tetragonal Al5IrFe4 (P4/mmm) by r2SCAN meta-GGA (remark: doubtful: it relaxed to a cell whose proportions differ from the given one's by over 8%) -> formation energy per atom -0.33 eV/atom
monoclinic WSnPtS6 (C2) by HSE06 hybrid DFT -> theoretical band gap 0.55 eV
orthorhombic ZnPdIrCa2 (Imm2), (100) slab, film 8.3 angstroms in thickness by HSE06 hybrid DFT (remark: doubtful) -> electronic density of states near the Fermi level (within about 0.2 eV) 0.260 states/eV per atom
vanadium diboride (VB2), film, in (10-11) orientation,, ~8 Å thick, outermost V replaced by Ta by HSE06 hybrid DFT -> electronic density of states near the Fermi level (within about 0.2 eV) 0.219 states/eV per atom
Sc2SiS, film, in (11-20) orientation,, approximately 7 Å thick, {110} in cubic notation, with yttrium replacing the outermost scandium by mTASK -> WF 2.99 eV
MnNi4Ge (C2/m) by r2SCAN+rVV10 -> theoretical band gap 0.00 eV
monoclinic AgMgF4 (P2_1/c), neutral Va_F defect (3-fold site), 24-atom host supercell, chemical potentials taken from the elemental phases by PET-MAD-S 1.6 (machine-learned potential) -> defect formation enthalpy ΔHf 2.27 eV
ZrV4W (F-43m), neutral Zr vacancy, 24-atom cell by HSE06 hybrid DFT -> electronic density of states near the Fermi level (within about 0.4 eV) 0.769 states/eV per atom